According to HSE06-D3(BJ)//r²SCAN+rVV10, the reaction Al(Me2amd)2* + F* → Al vacancy + AlF(Me2amd)2(g) (Me2amd = N,N'-dimethylacetamidinate) at a top Al atom (originally bonded to 4 F and 2 O) on a-AlOF (reconstructed surface, 1.39 nm² cell) (remark: not checked against measurements; a state may be metastable; one site of one small amorphous model) has an energy required for desorption of the etch product of 4.41 eV.
At the rev-vdW-DF2//r²SCAN+rVV10 level, the reaction Ti(acac)2* + 2 F* → Ti vacancy + TiF2(acac)2(g) at a top Ti atom (originally bonded to 4 O and 2 F) on fluorinated anatase TiO$_{2}$(101) carrying 10.3 F/nm² (1.16 nm^2 surface supercell) (remark: not checked against measurements; crowded by its periodic images) shows an energy required for desorption of the etch product of 2.74 eV.
According to ωB97M-V//r²SCAN+rVV10, the reaction Mg(HCOO)* + F* → Mg vacancy + MgF(HCOO)(g) at a top Mg atom (originally bonded to 5 F) on MgF$_{2}$ (110) (1.58 nm^2 surface supercell) (remark: not checked against measurements) has an energy required for desorption of the etch product of 5.95 eV.
According to ωB97M-V//r²SCAN+rVV10, the reaction HfCl3* + F* → Hf vacancy + HfFCl3(g) at a top Hf atom (originally bonded to 6 F) on HfF4(100) (1.52 nm² cell) (remark: not checked against measurements; a state may be metastable) has an energy required for desorption of the etch product of 3.12 eV.